DFT results

Task: estimate the DFT-HSE06 result for Zn2Sn2SbP3 (No. 5).
Answer: calculated minimum vertical gap between the valence and conduction bands 1.06 eV and calculated SOC-corrected band gap 0.99 eV

Task: estimate the r2SCAN+U result for MnHfO3 (No. 161).
Answer: calculated minimum vertical gap between the valence and conduction bands 3.71 eV and calculated SOC-corrected band gap 3.69 eV

Task: estimate the DFT-HSE06 result for Ir2SiS3 (No. 7).
Answer: calculated minimum vertical gap between the valence and conduction bands 1.45 eV and calculated SOC-corrected band gap 0.19 eV

Q: What does HSEsol give for Bi8Ge6O23(O2) (No. 1)?
A: The calculated minimum vertical gap between the valence and conduction bands is 4.63 eV, the calculated SOC-corrected band gap is 4.20 eV, the theoretical density is 7.11 g/cm³ and the formation energy with respect to competing phases is 42 meV per atom.

Task: estimate the DFT-HSE06 result for Cs2LiAlAs2 (P-4m2).
Answer: calculated minimum vertical gap between the valence and conduction bands 1.15 eV and calculated SOC-corrected band gap 1.04 eV

Task: estimate the DFT-HSE06 result for LaNb3O9 (P63/m).
Answer: calculated minimum vertical gap between the valence and conduction bands 5.06 eV

Q: What does DFT-HSE06 give for SrCa4O5 (I4/m)?
A: The calculated minimum vertical gap between the valence and conduction bands is 5.23 eV.

Task: estimate the DFT-HSE06 result for K2CdO2 (No. 60).
Answer: calculated minimum vertical gap between the valence and conduction bands 2.78 eV

Task: estimate the DFT-r2SCAN result for calcium metatantalate (No. 26).
Answer: calculated minimum vertical gap between the valence and conduction bands 3.55 eV

Q: What does DFT-HSE06 give for Bi14RuO24 (No. 82)?
A: The calculated minimum vertical gap between the valence and conduction bands is 2.73 eV.

Task: estimate the DFT-HSE06 result for Ta12MoO33 (No. 5).
Answer: calculated minimum vertical gap between the valence and conduction bands 4.12 eV

Q: What does DFT-HSE06 give for EuBe3O4 (P-62c)?
A: The calculated minimum vertical gap between the valence and conduction bands is 2.50 eV.

Q: What does DFT-r2SCAN give for BaCu2SiTe4 (No. 152)?
A: The calculated minimum vertical gap between the valence and conduction bands is 1.32 eV.

Task: estimate the DFT-HSE06 result for ordered Ge0.5Si0.5 (No. 4).
Answer: calculated minimum vertical gap between the valence and conduction bands 1.11 eV and calculated SOC-corrected band gap 0.94 eV
Measurements on Ge0.5Si0.5 (alloy, amorphous) find an optical gap of 1.45 eV (film, hydrogenated a-Si,Ge:H, about 50 at.% Ge, glow discharge, Tauc plot).

Q: What does DFT-HSE06 give for Mg2ZnO3 (No. 123)?
A: The calculated minimum vertical gap between the valence and conduction bands is 5.08 eV.

Task: estimate the DFT-HSE06 result for Hf3Zr3Mo4N6S8Br4F2 (No. 143).
Answer: calculated minimum vertical gap between the valence and conduction bands 2.25 eV